At the r2SCAN+rVV10 level, the etch step (*Si)GeF3 + HF(g) → *SiH + GeF4(g) (HF breaking the last Ge-Si back bond) on hydrogen-terminated silicon (111) with one Si-H bond per top-layer atom (1.15 nm² cell) shows a r(Si–H) (newly formed bond, product) of 1.50 Å.